First-principles data

| compound | system | theory | remark | result |
|---|---|---|---|---|
| antipolar Pbca HfO2 (011) slab in vacuum (7 cation layers) | indices in the a, b, c = 10.0, 5.2, 5.0 Å setting, adsorbate-free | r2SCAN+rVV10 | not checked against measurements | average bond length in cation layer 1 from the surface (averaged over both surfaces) 2.036 Å; average bond length in cation layer 2 from the surface (averaged over both surfaces) 2.124 Å; average bond length in cation layer 3 from the surface (averaged over both surfaces) 2.137 Å; average bond length in cation layer 4 from the surface (averaged over both surfaces) 2.137 Å |
| a free-standing (001) film of 6 cation layers cut from monoclinic (P21/c) ZrO2 | with 1 × (O replaced by 2 Cl) on each face per 27 Å² cell | r2SCAN+rVV10 | not checked against measurements | average bond length in cation layer 1 from the surface (averaged over both surfaces) 2.164 Å; average bond length in cation layer 2 from the surface (averaged over both surfaces) 2.164 Å; average bond length in cation layer 3 from the surface (averaged over both surfaces) 2.144 Å |